Computed values

formula & space group & system & theory & result & measured \\
\hline
NbWCo$_{4}$ & P$\bar{6}$m2 & applied [0001]–[1$\bar{1}$00] shear of +1.2% & r²SCAN & density of states within about 0.4 eV of the Fermi level 1.410 states/eV per atom; energy relative to the unstrained cell 0.517 meV/atom; shear stress 1.143 GPa & - \\
WV$_{3}$O$_{8}$ & Pmmm & applied [010]–[001] shear of +2.25% & GGA-PBE & density of states within about 0.4 eV of the Fermi level 0.511 states/eV per atom; spin polarisation near the Fermi level 72.13 %; largest spin moment on one atom 1.553 μB; energy relative to the unstrained cell 0.817 meV/atom; shear stress 1.118 GPa & - \\
YFe$_{2}$ & P6$_{3}$/mmc & - & GGA-PBE & density of states within about 0.4 eV of the Fermi level 1.042 states/eV per atom; spin polarisation near the Fermi level -16.83 %; largest spin moment on one atom 1.784 μB & YFe2 (MgCu2 type, Fd-3m): ordered moment = 1.77 μB (for Fe) \\
Mo$_{3}$AlC$_{2}$ MAX phase & - & - & GGA-PBEsol & density of states within about 0.4 eV of the Fermi level 0.711 states/eV per atom & - \\
ZrNbRu2Si2 & Pm & -1% biaxial strain in the (010) plane & GGA-PBEsol & density of states within about 0.4 eV of the Fermi level 0.587 states/eV per atom; energy relative to the unstrained cell 2.311 meV/atom; mean in-plane stress, positive in tension -2.655 GPa & - \\
Pd$_{4}$Au$_{3}$Ag$_{2}$In$_{3}$ & P$\bar{3}$m1 & under 9 GPa & r²SCAN & density of states within about 0.4 eV of the Fermi level 0.304 states/eV per atom & - \\
dicopper tin trisulfide (Cu$_{2}$SnS$_{3}$) & Cm & atomic ordering with Cm symmetry & PBEsol+D3(BJ) & density of states within about 0.4 eV of the Fermi level 0.352 states/eV per atom & - \\
Bi$_{8}$Se$_{3}$Te & P3m1 & - & PBE+D3(BJ) & density of states within about 0.4 eV of the Fermi level 0.473 states/eV per atom & - \\
aluminum antimonide (AlSb) & Immm & - & GGA-PBEsol & density of states within about 0.4 eV of the Fermi level 0.339 states/eV per atom; energy relative to the zinc blende structure 149.2 meV/atom & - \\
In$_{5}$GaN$_{3}$As$_{3}$ & Cm & - & GGA-PBE & density of states within about 0.4 eV of the Fermi level 0.068 states/eV per atom & - \\
Li$_{13}$Sn$_{5}$ & P$\bar{3}$m1 & uniaxial strain ∥ [1$\bar{1}$00]: +0.8% & GGA-PBE & density of states within about 0.4 eV of the Fermi level 0.184 states/eV per atom & - \\
HfW$_{2}$TiO$_{8}$ & Pmmm & (010)-plane biaxial strain: -1.6% & r²SCAN & density of states within about 0.4 eV of the Fermi level 0.552 states/eV per atom; energy relative to the unstrained cell 11.34 meV/atom; mean in-plane stress, positive in tension -10.04 GPa & - \\